Computed values

r2SCAN+rVV10 run on monoclinic C10H11ClO4S (P21, monoclinic) finished: 3p orbital population per S atom (occupied states) = 1.4, centroid of the occupied S 3p PDOS (E_VBM = 0) = -6.77 eV, 3p orbital population per Cl atom (occupied states) = 5.1, centroid of the occupied Cl 3p PDOS (E_VBM = 0) = -2.18 eV
r2SCAN+rVV10 run on monoclinic AlBaLaTe4 (P21/m, monoclinic) finished: 5s orbital population per Te atom (occupied states) = 1.7, centroid of the occupied Te 5s PDOS (E_VBM = 0) = -10.74 eV, 5p orbital population per Te atom (occupied states) = 4.7, centroid of the occupied Te 5p PDOS (E_VBM = 0) = -2.19 eV
r2SCAN+rVV10 run on monoclinic CeI8Li2 (C2/m, monoclinic) finished: 5d orbital population per Ce atom (occupied states) = 2.1, 4f orbital population per Ce atom (occupied states) = 1.1, centroid of the occupied Ce 4f PDOS (E_VBM = 0) = -0.83 eV, 5p orbital population per I atom (occupied states) = 5.2, centroid of the occupied I 5p PDOS (E_VBM = 0) = -1.50 eV
r2SCAN run on NdMoO4Br (P-1) finished: 4p orbital population per Br atom (occupied states) = 5.5, centroid of the occupied Br 4p PDOS (E_VBM = 0) = -1.14 eV
r2SCAN run on ScZr3P4 (P2/c) finished: 3d orbital population per Sc atom (occupied states) = 1.9, DOS-weighted average of E − E_F over occupied Sc 3d states = -3.36 eV, 4d orbital population per Zr atom (occupied states) = 3.1, 3p orbital population per P atom (occupied states) = 3.9, DOS-weighted average of E − E_F over occupied P 3p states = -3.94 eV
r2SCAN run on La2Cu15Al2 (R-3m) finished: 3p orbital population per Al atom (occupied states) = 2.6, DOS-weighted average of E − E_F over occupied Al 3p states = -3.89 eV
r2SCAN run on rhombohedral B2BaPt7Sr2 (R-3m, rhombohedral) finished: 5p orbital population per Ba atom (occupied states) = 5.9, DOS-weighted average of E − E_F over occupied Ba 5p states = -13.42 eV, 5d orbital population per Pt atom (occupied states) = 9.1, DOS-weighted average of E − E_F over occupied Pt 5d states = -3.53 eV, 2p orbital population per B atom (occupied states) = 2.6, DOS-weighted average of E − E_F over occupied B 2p states = -5.13 eV
r2SCAN run on trigonal Ga2Ni3Ti (P-3m1, trigonal) finished: 3d orbital population per Ti atom (occupied states) = 2.9, DOS-weighted average of E − E_F over occupied Ti 3d states = -2.65 eV, 3d orbital population per Ni atom (occupied states) = 8.9, DOS-weighted average of E − E_F over occupied Ni 3d states = -2.34 eV, 4s orbital population per Ga atom (occupied states) = 1.2, DOS-weighted average of E − E_F over occupied Ga 4s states = -7.74 eV